Computed values

Ti2Mo2S5Se3 [P3m1] was studied in optB88-vdW, where its D(E) averaged from about 0.4 eV below to about 0.4 eV above EF equals 0.290 states/eV per atom.
orthorhombic In3Ga3As2Bi4 [Pmm2, #25] was studied in PBEsol, where its D(E) averaged from about 0.4 eV below to about 0.4 eV above EF equals 0.139 states/eV per atom.
TaNbCo6Al4 [I4/mmm] (-1.5% biaxial strain in the (001) plane) was studied in WC, where its D(E) averaged from about 0.4 eV below to about 0.4 eV above EF equals 0.546 states/eV per atom.
Within LDA, hexagonal TiNiIn [P-62m, #189] is found to have a D(E) averaged from about 0.4 eV below to about 0.4 eV above EF of 0.753 states/eV per atom.
orthorhombic Mg2Cu3PtZn6 [Imm2, #44] was studied in r²SCAN, where its D(E) averaged from about 0.4 eV below to about 0.4 eV above EF equals 0.327 states/eV per atom and its maximum phonon frequency at Γ (simulation cell) equals 308.0 cm⁻¹.
Within optB88-vdW, orthorhombic Ta2NbN3 [Amm2, #38] is found to have a D(E) averaged from about 0.4 eV below to about 0.4 eV above EF of 0.102 states/eV per atom.
Within PBEsol+D3(BJ), B2 AuMg is found to have a D(E) averaged from about 0.4 eV below to about 0.4 eV above EF of 0.265 states/eV per atom.
Within MS-PBEl, orthorhombic TiSi [Cmcm, #63] is found to have a D(E) averaged from about 0.4 eV below to about 0.4 eV above EF of 0.443 states/eV per atom.